crystal & system & method & result \\
\hline
elementary step CH3C(CH)CHC(CH2)CH3* + * → CH3C(C)CHC(CH2)CH3* + H* on Ru(0001) & - & rev-vdW-DF2 & stretched C-H bond length in the TS geometry (bond breaking) 1.56 Å; transition-state imaginary-mode wavenumber with immobile slab atoms, sign dropped 783 1/cm; net atomic Bader charges summed over the adsorbate in the transition state -0.78 e; ΔE_ZPE‡ for the forward reaction -0.10 eV \\
reaction MoH2Cp2* + O* → MoH2(cyclo[CCHCHCHCH])(Cp)* + OH* on Mo(110) precovered with 6.8 O per nm² & simulation cell of 1.75 nm² in the surface plane & rev-vdW-DF2 & stretched C-H bond length in the TS geometry (bond breaking) 1.52 Å; H-O bond length in the transition state (forming bond) 1.17 Å; transition-state imaginary-mode wavenumber with immobile slab atoms, sign dropped 1172 1/cm; net atomic Bader charges summed over the adsorbate in the transition state -1.86 e \\